Calculated properties

When Ag₃Mn₄ZrO₁₂ (No. 204) is calculated with r2SCAN+U, the main component V_zz of the EFG tensor at Ag is -6.74 ×10²¹ V/m², the EFG asymmetry (Ag) is 0.62, the main component V_zz of the EFG tensor at Mn is -2.13 ×10²¹ V/m², the EFG asymmetry (Mn) is 0.00, the magnitude of the Mn quadrupole coupling constant is 17.0 MHz and the highest NQR transition frequency for Mn is 5.11 MHz.

We ran r2SCAN on Pt₅Cu₃ (No. 65) and found that its calculated band-gap energy (incl. SOC) is 0.00 eV.

We ran r2SCAN on Au₂NbAl (No. 123) and found that its volume-normalised absorption cross-section of a small spherical particle in water over 400–700 nm is 12 μm²/μm³ and its volume-normalised absorption cross-section of a small spherical particle in water over 700–1350 nm is 7.3 μm²/μm³.

When ordered Cs₀.₂₅Na₀.₇₅NO₃ (No. 155) is calculated with r2SCAN, the average volume per atom is 14.6 Å3/atom.

We ran r2SCAN+rVV10 on TaTe₂ (tantalum ditelluride) (No. 62) and found that its formation energy per atom is -0.41 eV atom⁻¹.

When C₁₄H₁₄O₂Se₂ (No. 2) is calculated with r2SCAN+rVV10, the conduction-band effective mass at 2° from [11̄1] is 0.70 m_0, the conduction-band effective mass at 6° from [11̄1̄] is 5.7 m_0 and the conduction-band effective mass at 15° from [110] is 23 m_0.

We ran r2SCAN on Y₅MgPd₆ (No. 71) and found that its maximum ρλ over the transport axes is 17.4 ×10⁻¹⁶ Ω m².

When SrAu₂Ge₂ (No. 129) is calculated with r2SCAN, the free-carrier plasma frequency is 4.90 eV, the rms Fermi velocity ⟨v_F²⟩^(1/2) is 7.40 ×10⁵ m/s, the ρλ is 15.9 ×10⁻¹⁶ Ω m², the lowest free-carrier plasma energy is 4.01 eV, the Drude plasma energy (maximum over directions) is 5.29 eV and the ρ × λ (best axis) is 13.4 ×10⁻¹⁶ Ω m².

When CrNi₅Pd₂ (No. 139) is calculated with r2SCAN, the reflectivity at 450 nm is 64 %, the reflectivity at 550 nm is 69 %, the reflectivity at 633 nm is 71 % and the reflectivity at 650 nm is 71 %.

We ran r2SCAN on Ni₂PtCu₂Ga₂ (No. 12) and found that its ε_2 at 3 eV excluding the intraband (Drude) term is 11 and its ε_2 at 5 eV excluding the intraband (Drude) term is 8.4.

We ran r2SCAN on Ag₂In (No. 63) and found that its G is 27.1 GPa, its E is 73.5 GPa, its Poisson ratio is 0.35, its ρ_calc is 9.67 g/cm^3, its bulk modulus −V(∂P/∂V) is 84.2 GPa and its universal anisotropy index A^U is 0.12.

When MoIn₄ (No. 229) is calculated with r2SCAN, the real relative permittivity (n² − k²) at 633 nm is 20 and the imaginary part of the dielectric function at 633 nm is 17.

When La₂CuFeO₆ (No. 14) is calculated with r2SCAN+U, the convex hull distance ΔE_hull is 0.0 meV per atom and the ρ_calc is 6.91 g/cm^3.

We ran r2SCAN on CaPuO₂Br (No. 11) and found that its effective mass of electrons is 5.90 m_0.

When Fe₃OF₅ (No. 6) is calculated with r2SCAN+U, the average volume per atom is 11.8 Å3/atom.

We ran r2SCAN on V5GaAl2 (I4/mmm) and found that its net spin moment is 0.00 μB/atom.

When Tl₂SeBr₂Cl₄ (No. 87) is calculated with r2SCAN+rVV10, the calculated energy gap is 2.14 eV.

We ran r2SCAN on Sr3CuRhO6 (C2/c) and found that its net spin moment is 0.00 μB/atom.

We ran r2SCAN on Sc₄NiCu₂Ga (No. 166) and found that its average volume per atom is 17.0 Å3/atom.

We ran r2SCAN on NiPd₃Zn₁₂ (No. 123) and found that its average Bader volume of Ni is 13.1 Å^3, its average Bader volume of Pd is 17.5 Å^3 and its average Bader volume of Zn is 12.6 Å^3.

We ran r2SCAN on CaPtAgAl5 (Imm2) (remark: metallic, and in good metals electrons carry most of the heat) and found that its bulk-to-shear modulus ratio is 1.87, its longitudinal wave speed c_L is 5.37 km/s, its shear wave velocity is 3.00 km/s, its average sound speed v_avg is 3.34 km/s, its T_D is 375 K and its κ_ph,min is 0.90 W m⁻¹ K⁻¹.

We ran r2SCAN on Rh₂ZnSn (No. 123) and found that its average volume per atom is 15.0 Å3/atom.

When Sr2NiTaO6 (Fm-3m) is calculated with r2SCAN+U, the DOS(E_F) (with SOC) is 0.12 per eV per atom.

We ran r2SCAN on Hf4AlC2P (P-6m2) and found that its Hf 5d partial density of states at the Fermi level per eV per Hf atom is 0.56, its Al 3p partial density of states at the Fermi level per eV per Al atom is 0.17, its C 2p partial density of states at the Fermi level per eV per C atom is 0.068 and its P 3p partial density of states at the Fermi level per eV per P atom is 0.23.